Calculated properties

Co3AuO6 (P2/m); r²SCAN+U; density 5.97 g/cm³; energy above competing phases 134 meV/atom
Sr4Ti3VN8 (P4mm); revTPSS; density 4.75 g/cm³; states at Fermi level 0.11 per eV per atom
Ag₂ScSbO₅ (No. 15); r²SCAN+rVV10; density 6.32 g/cm³; energy above competing phases 32 meV/atom; cohesive energy 4.84 eV/atom
MgWAg₂ (No. 129); r²SCAN; density 10.17 g/cm³; energy above competing phases 262 meV/atom; cohesive energy 3.71 eV/atom; states at Fermi level 0.42 per eV per atom
Zn₃PoO₆ (No. 146); r²SCAN; density 7.35 g/cm³; energy above competing phases 74 meV/atom; cohesive energy 3.60 eV/atom
LaHfTaO6 (P21/m); r²SCAN+rVV10; density 7.78 g/cm³; cohesive energy 7.67 eV/atom
Y₂MoN₃ (No. 11); r²SCAN; density 6.82 g/cm³; energy above competing phases 58 meV/atom; cohesive energy 6.18 eV/atom; states at Fermi level 0.13 per eV per atom
K₃BaBi₄MnFe₇O₂₀ (No. 25); r²SCAN; density 6.56 g/cm³; energy above competing phases 36 meV/atom; cohesive energy 4.66 eV/atom
Fe₃N (No. 20); r²SCAN; density 7.20 g/cm³; energy above competing phases 76 meV/atom; cohesive energy 4.71 eV/atom; states at Fermi level 0.44 per eV per atom; vs expt.: Fe3N (P6322): density 7.353 g/cm³ (X-ray density)
ErNi2ScO5 (Pmc21); r²SCAN+U; density 5.98 g/cm³; energy above competing phases 310 meV/atom
Zn₃MoO₆ (No. 113); r²SCAN; density 5.64 g/cm³; energy above competing phases 56 meV/atom; cohesive energy 4.50 eV/atom
Mn2NF (I41/amd); r²SCAN; density 5.07 g/cm³; energy above competing phases 154 meV/atom; cohesive energy 4.33 eV/atom
Sr₂ZnGeS₅ (No. 14); r²SCAN+rVV10; density 3.64 g/cm³; energy above competing phases 11 meV/atom; cohesive energy 4.27 eV/atom
rock-salt MgS; r²SCAN+rVV10; density 2.68 g/cm³; cohesive energy 4.15 eV/atom; vs expt.: density 2.68 g/cm³ (cubic, theoretical density), cohesive energy 185 kcal/mol (six-coordinate structure)
BiPtAlSe4 (Pnma); r²SCAN+rVV10; density 6.90 g/cm³; energy above competing phases 51 meV/atom; cohesive energy 3.91 eV/atom
NiWSiO₆ (No. 1); r²SCAN+U; density 5.72 g/cm³; energy above competing phases 35 meV/atom
Ba₂MoO₄ (No. 62); r²SCAN; density 5.66 g/cm³; cohesive energy 5.55 eV/atom
Sr2MgZn2O5 (C2/m); r²SCAN; density 5.40 g/cm³; cohesive energy 4.66 eV/atom
GaTa₃N₆ (No. 206); r²SCAN; density 10.18 g/cm³; energy above competing phases 134 meV/atom; cohesive energy 6.56 eV/atom
Cd4TeSe3 (Cm); r²SCAN+rVV10; density 5.66 g/cm³; energy above competing phases 10 meV/atom; cohesive energy 2.65 eV/atom
MgGeAs2 (I-42d); r²SCAN; density 4.16 g/cm³; energy above competing phases 8 meV/atom; cohesive energy 3.19 eV/atom
Ag₃InHfO₅ (No. 36); r²SCAN; density 7.73 g/cm³; energy above competing phases 59 meV/atom; cohesive energy 4.78 eV/atom
MnCo₂As₂ (No. 160); r²SCAN+rVV10; density 7.57 g/cm³; cohesive energy 4.06 eV/atom; states at Fermi level 0.392 per eV per atom
Fe₂Al₂Si₃ (No. 2); r²SCAN; density 4.67 g/cm³; energy above competing phases 132 meV/atom; cohesive energy 4.48 eV/atom; states at Fermi level 0.32 per eV per atom